| crystal | functional | remark | result |
|---|---|---|---|
| Bi$_{3}$Se$_{4}$(0001) on top of hexagonal BN(0001) | r2SCAN+rVV10 | this method failed a lab check: work of separation | interfacial work of separation 0.28 J m-2 |
| Ti(0001)/1L SnSe$_{2}$ | r2SCAN+rVV10 | the sheet didn't stay whole | work per unit area to rigidly separate the interface 6.878 J m-2; sheet-to-surface distance 1.85 angstrom; contact work function 4.651 eV; vacuum level with the sheet relative to that without it 1.088 eV |
| Pm-3m TiRe(110) on R3c BiFeO3(11-20) | r2SCAN+rVV10 | - | closest atomic contact across the interface 2.01 angstrom; dipole-induced potential shift at the interface 1.46 eV |
| MgCO$_{3}$(10$\bar{1}$4) covered by Pb(111) | r2SCAN+rVV10 | this method failed a lab check: a work of adhesion's change between two substrates | interfacial work of separation 0.29 J m-2; work of adhesion (capped at twice the metal surface energy) 0.29 J m-2; Young's contact angle 112 degrees |
| Pnma SrZrO3(001) on Pm-3m NiAl(110) | r2SCAN+rVV10 | it rests on a soft mode; an idealized interface; this method failed its lab check | inverse areal capacitance of the interface with ions free to relax 1.2 m²/F; additional equivalent oxide thickness (EOT) including ionic relaxation 0.4 angstrom |
| PtTe$_{2}$(0001) on top of RbTbS$_{2}$(0001) | r2SCAN+rVV10 | this method failed a lab check: work of separation | interfacial work of separation 0.30 J m-2 |
| Ba0.5Pb0.5Hf0.25Ge0.75O3/KTaO3 on KTaO3(001) | a dielectric-dependent hybrid+SOC | - | VBO (first layer − the second layer) 0.648 eV; computed band gap E$_{g}$ of the first layer 3.186 eV; computed band gap E$_{g}$ of the second layer 3.775 eV |
| LaB$_{6}$(111) on top of Na$_{3}$NpO$_{6}$H$_{2}$(010) | r2SCAN+rVV10 | - | closest atomic contact across the interface 1.43 angstrom; dipole-induced potential shift at the interface -0.37 eV |